Simulation summary

## Zr4Se3S [I4mm]
GGA-PBEsol results
volume: 19 Å3/atom

## NiPt [I41/amd]
r²SCAN results
volume: 13 Å3/atom

## La3Au3Al4Ga2 [Cm]
r²SCAN results
volume: 23 Å3/atom

## Mg2ScSn3 [Cmmm]
r²SCAN results
volume: 23 Å3/atom

## ZrCu2Sn [P63/mmc]
GGA-PBEsol results
volume: 16 Å3/atom

## SnTe3 [P4/nmm]
r²SCAN results
volume: 32 Å3/atom

## HgZn4Te5 [Imm2]
PET-OMAD-S+D3(BJ) (machine-learned potential) results
volume: 28 Å3/atom

## BaCdPCl [R3m]
rev-vdW-DF2 results
volume: 29 Å3/atom

## Rb2KTaNb2O9 [P3m1]
AM05 results
volume: 13 Å3/atom

## TiTaNbMo5 [Immm]
r²SCAN results
volume: 16 Å3/atom

## Cs2Rb2Ag2PAs [Pm]
GGA-PBEsol results
volume: 33 Å3/atom

## V4Co5Pd [Cm]
GGA-PBEsol results
volume: 12 Å3/atom

## LiMgRh2Zn2 [P1]
PET-MAD-S 1.6 (machine-learned potential) results
volume: 14 Å3/atom

## La5PSe4 [I4/mmm]
GGA-PBEsol results
volume: 27 Å3/atom

## Hf5ZrC4N2 [C2/m]
r²SCAN results
volume: 12 Å3/atom

## CsLiTeCl6 [P312]
r²SCAN results
volume: 34 Å3/atom

## W3Mo2S10 [Cm]
rVV10 results
volume: 19 Å3/atom

## BaPt4Al4 [I4/m]
r2SCAN+SOC results
volume: 20 Å3/atom

## VSn3Se8 [P-3m1]
BEEF-vdW results
volume: 27 Å3/atom

## Ba3MoO6 [C2/m]
r²SCAN results
volume: 17 Å3/atom

## Zr6N [P-31m]
BEEF-vdW results
volume: 21 Å3/atom

## YAgSnPbS4 [P2/m]
BEEF-vdW results
volume: 24 Å3/atom

## Cd3HgGe2Te8 [C2]
HSE results
volume: 36 Å3/atom

## CaIrGa3 [I4mm]
r²SCAN results
volume: 19 Å3/atom